Computed values

LaAgPt2Zn2 in Cccm
functional: rev-vdW-DF2
remark: doubtful: it includes the strain energy of another functional's geometry
energy of formation: -0.60 eV per atom

ZrNi₂As₂ in P3̄m1
functional: r2SCAN+rVV10
energy of formation: -0.71 eV per atom